Calculated properties

compound & space group & case & method & density of states within about 0.4 eV of the Fermi level [states/eV per atom] \\
\hline
ZrTi3C3N & R3m & neutral vacancy on the Ti sublattice (site 3 of 3), calculated in a cell of 32 atoms & r2SCAN & 0.192 \\